Simulation summary

1. gas-phase reaction Ge(NEt2)4 → Ge(NHEt)(NEt2)3 + C2H4: ωB97M-V//PBE0-D3(BJ) (remark: not checked against measurements) reaction enthalpy change, ΔH_rxn (298 K) 74.3 kJ mol⁻¹, Gibbs free energy change of the reaction at 298 K and 1 bar 20 kJ mol⁻¹, Gibbs free energy change of the reaction at 500 K and 1 bar -16 kJ mol⁻¹, Gibbs free energy change of the reaction at 700 K and 1 bar -52 kJ mol⁻¹
2. silyl-transfer reaction AlF₃ + SiH₄ → Al(SiH₃)F₂ + HF in the gas phase: ωB97M-V//ωB97X-D3(BJ) (remark: not checked against measurements) enthalpy change from reactants to products at 298 K 165.7 kJ mol⁻¹, Gibbs free energy of the products relative to the reactants at 100 °C and 1 bar 156.8 kJ mol⁻¹, Gibbs free energy of the products relative to the reactants at 200 °C and 1 bar 154.5 kJ mol⁻¹, Gibbs free energy of the products relative to the reactants at 300 °C and 1 bar 152.1 kJ mol⁻¹, Gibbs free energy of the products relative to the reactants at 400 °C and 1 bar 149.6 kJ mol⁻¹
3. the gas-phase reaction Ga(NEt2) → Ga(NHEt) + C2H4: ωB97M(2)//PBE0-D3(BJ) (remark: not checked against measurements) reaction enthalpy change, ΔH_rxn (298 K) 80.6 kJ mol⁻¹
4. the gas-phase reaction AsH2(iPr) → AsH3 + propene: ωB97M-V//PBE0-D3(BJ) (remark: not checked against measurements) reaction enthalpy change, ΔH_rxn (298 K) 87.5 kJ mol⁻¹, Gibbs free energy change of the reaction at 298 K and 1 bar 43 kJ mol⁻¹, Gibbs free energy change of the reaction at 500 K and 1 bar 12 kJ mol⁻¹, Gibbs free energy change of the reaction at 700 K and 1 bar -18 kJ mol⁻¹
5. gas-phase reaction SiCl3OCH(CH2N(CH3)2)(CH3) → CH3N(CH2)CH3 + SiCl3OCHCH3: RPBE//PBE0-D3(BJ) (remark: not checked against measurements) molar enthalpy of reaction at 298 K 249.5 kJ mol⁻¹
6. gas-phase reaction SiH3(NEtMe) → SiH2 + HNEtMe: r2SCAN-D4//PBE0-D3(BJ) (remark: not checked against measurements) reaction enthalpy change, ΔH_rxn (298 K) 286.5 kJ mol⁻¹
7. gas-phase reaction Zr(NMe2)4 → ZrH(NMe2)3 + MeN=CH2: ωB97M-V//PBE0-D3(BJ) (remark: not checked against measurements) reaction enthalpy change, ΔH_rxn (298 K) 184.3 kJ mol⁻¹, Gibbs free energy change of the reaction at 298 K and 1 bar 136 kJ mol⁻¹, Gibbs free energy change of the reaction at 500 K and 1 bar 101 kJ mol⁻¹, Gibbs free energy change of the reaction at 700 K and 1 bar 65 kJ mol⁻¹
8. gas-phase reaction Al(C2H5)3 → Al(C2H5)2(CH2) + CH3: rev-vdW-DF2//PBE0-D3(BJ) (remark: not checked against measurements) molar enthalpy of reaction at 298 K 339.4 kJ mol⁻¹
9. abstraction SiH₃CH₃(g) + Br(g) → SiH₂CH₃(g) + HBr(g): ωB97M-V//ωB97X-D3(BJ) enthalpy change from reactants to products at 298 K 33.0 kJ mol⁻¹, Gibbs free energy of the products relative to the reactants at 100 °C and 1 bar 19.5 kJ mol⁻¹, Gibbs free energy of the products relative to the reactants at 200 °C and 1 bar 15.8 kJ mol⁻¹, Gibbs free energy of the products relative to the reactants at 300 °C and 1 bar 12.1 kJ mol⁻¹, Gibbs free energy of the products relative to the reactants at 400 °C and 1 bar 8.4 kJ mol⁻¹
10. protonolysis reaction NbF₅(g) + HI(g) → NbF₄I(g) + HF(g): PBE0-D3(BJ)//ωB97X-D3(BJ) (remark: the same calculation in ωB97M-V missed its lab check on transition metals' reaction enthalpies) enthalpy change from reactants to products at 298 K 35.9 kJ mol⁻¹
11. the gas-phase addition RuO4 + Si2H6 → RuO2(SiH3O)2: ωB97M-V//ωB97X-D3(BJ) (remark: not checked against measurements) enthalpy change from reactants to products at 298 K -444.0 kJ mol⁻¹, Gibbs free energy of the products relative to the reactants at 100 °C and 1 bar -396.0 kJ mol⁻¹, Gibbs free energy of the products relative to the reactants at 200 °C and 1 bar -381.8 kJ mol⁻¹, Gibbs free energy of the products relative to the reactants at 300 °C and 1 bar -367.6 kJ mol⁻¹, Gibbs free energy of the products relative to the reactants at 400 °C and 1 bar -353.3 kJ mol⁻¹
12. gas-phase reaction GaCl2(OiPr) → GaHCl2 + Me2CO: CCSD(T)//PBE0-D3(BJ) (remark: not checked against measurements) reaction enthalpy change, ΔH_rxn (298 K) 99.1 kJ mol⁻¹
13. the gas-phase ligand exchange Cu(Me-amd) + Al(CH3)3 → Cu(CH3) + Al(Me-amd)(CH3)2, Me-amd: N,N'-dimethylacetamidinate: CCSD(T)//ωB97X-D3(BJ) (remark: not checked against measurements) enthalpy change from reactants to products at 298 K -116.0 kJ mol⁻¹
14. gas-phase reaction La(NHtBu)3 → La(NH2)(NHtBu)2 + Me2C=CH2: ωB97M(2)//PBE0-D3(BJ) (remark: not checked against measurements) reaction enthalpy change, ΔH_rxn (298 K) 70.7 kJ mol⁻¹
15. protonolysis reaction MoO₂Cl₂(g) + CH₃OH(g) → MoO₂(CH₃O)Cl(g) + HCl(g): CCSD(T)//ωB97X-D3(BJ) (remark: the same calculation in ωB97M-V missed its lab check on transition metals' reaction enthalpies) enthalpy change from reactants to products at 298 K 5.2 kJ mol⁻¹
16. gas-phase reaction IrCp(CO)2 → Ir(CO)2 + Cp: optB88-vdW//PBE0-D3(BJ) (remark: not checked against measurements; spin-orbit coupling is treated only roughly) molar enthalpy of reaction at 298 K 367.4 kJ mol⁻¹
17. vapor-phase conversion of RhCl₃ into RhH₂Cl₃ via H₂ oxidative addition: PW6B95-D3(BJ)//ωB97X-D3(BJ) (remark: the same calculation in ωB97M-V missed its lab check on transition metals' reaction enthalpies; a ground state's spin is unsure; a species has a lower, rearranged form; the bond is only partly broken in the product) enthalpy change from reactants to products at 298 K 2.4 kJ mol⁻¹
18. gas-phase reaction WOF → WO + F: rev-vdW-DF2//PBE0-D3(BJ) (remark: spin-orbit coupling is treated only roughly; a ground state's spin is unsure) molar enthalpy of reaction at 298 K 590.3 kJ mol⁻¹
19. gas-phase reaction InMe3 + H2S → InMe2(SH) + CH4: r2SCAN-D4//PBE0-D3(BJ) (remark: not checked against measurements) reaction enthalpy change, ΔH_rxn (298 K) -132.8 kJ mol⁻¹
20. gas-phase reaction MoO2F → MoO2 + F: r2SCAN+rVV10//PBE0-D3(BJ) molar enthalpy of reaction at 298 K 580.2 kJ mol⁻¹
21. gas-phase reaction Al(N(CH3)2)2Cp → Al(N(CH3)2)(CH3N)Cp + CH3: rev-vdW-DF2//PBE0-D3(BJ) (remark: not checked against measurements) molar enthalpy of reaction at 298 K 338.7 kJ mol⁻¹
22. gas-phase reaction Al(N(CH3)2)2I → Al(N(CH3)2)(CH3N)I + CH3: RPBE//PBE0-D3(BJ) (remark: not checked against measurements) molar enthalpy of reaction at 298 K 308.4 kJ mol⁻¹
23. gas-phase reaction HN(CH3)2 + Si(OH)3(Si(OH)3) → SiH(OH)3 + Si(OH)3(N(CH3)2), second reactant: a molecular model of an oxygen vacancy, which is an Si-Si bond; surface modeled: silica: CCSD(T)//ωB97X-D3(BJ) (remark: not checked against measurements) enthalpy change from reactants to products at 298 K -96.6 kJ mol⁻¹
24. gas-phase reaction Al(CH3)3 + Si(OH)(OSiH3)3 → Al(CH3)2(OH) + Si(CH3)(OSiH3)3, second reactant: a molecular model of a lone silanol; surface modeled: silica: PBE0-D3(BJ)//ωB97X-D3(BJ) (remark: not checked against measurements) enthalpy change from reactants to products at 298 K -41.4 kJ mol⁻¹